Computed values

Formula & System & Functional & Remark & Result \\
\hline
isolated system of two neutral iridium atoms & energetically most favorable electronic state identified & scalar-relativistic r2SCAN & - & highest occupied orbital energy (1 Å apart) -4.79 eV; highest occupied orbital energy (1.1 Å apart) -4.52 eV; highest occupied orbital energy (1.2 Å apart) -4.36 eV; highest occupied orbital energy (1.3 Å apart) -4.41 eV; highest occupied orbital energy (1.4 Å apart) -4.48 eV; highest occupied orbital energy (1.5 Å apart) -4.56 eV \\
gaseous GeCl2 & name: germanium dichloride & PBE0-D3(BJ)//ωB97X-D3(BJ) & not checked against measurements & adiabatic ionization energy 10.03 eV; vertical electron affinity 1.22 eV; adiabatic electron affinity 1.48 eV; anion vertical detachment energy 1.68 eV \\
β-Si$_{3}$N$_{4}$(0001) surface with 6.0 OH groups and 6.0 NH groups per nm² & etch step (*N)2(*NH)Si(OH) + H2O(g) → (*N)(*NH)Si(OH)2 + *NH (H2O breaking the Si-N back bond (to *N)), 1.50 nm² supercell & r2SCAN+rVV10 & the surface is metastable, as it has a lower form & change in the cell's outward dipole (with the products adsorbed, from the surface before the step) 0.30 e Å \\
a-InGaZnO$_{4}$ (low density, 5.53 g/cc) & O atom (bonded to 1 In, 1 Ga and 1 Zn; to 2 In, 1 Ga and 1 Zn without the defect; 3.84 Å from the defect) at interstitial H (charge +1; as a hydroxyl; nearest metals Ga at 2.4 Å, In at 2.7 Å, Ga at 2.8 Å, Zn at 2.9 Å and Ga at 2.9 Å) & r²SCAN & such values missed their lab check; a learned potential made the glass & quadrupole coupling C_Q of ¹⁷O 3.83 MHz; field-gradient asymmetry η 0.34 \\